Computed values

crystal  symmetry  system  theory  remark  isotropic ⁹¹Zr hyperfine coupling a [MHz]
baddeleyite (ZrO2)  -  Pd-for-Zr substitution, charge +1, spin 1/2, about C1 symmetry, nucleus: Zr with 7 O at 2.05 to 2.36 Å, 2.36 Å from the atom with the most spin  PBEsol on HSE06 geometries  hardly checked against measurements for such a metal; a lower, rearranged state exists; the isotropic part is numerically unsure by about 3 MHz; the isotropic part lacks core polarization  6.18
ordered Hf0.5Zr0.5O2  Pc, no. 7  pair made of a La-for-Hf substitution and a W-for-Hf substitution, polar orthorhombic phase, Hf and Zr in alternate (001) planes, charge -1, spin 1, about C1 symmetry, nucleus: Zr with 7 O at 2.03 to 2.26 Å, 3.45 Å from the atom with the most spin  PBEsol on HSE06 geometries  hardly checked against measurements for such a metal; the isotropic part is numerically unsure by about 3 MHz; the isotropic part lacks core polarization  -6.93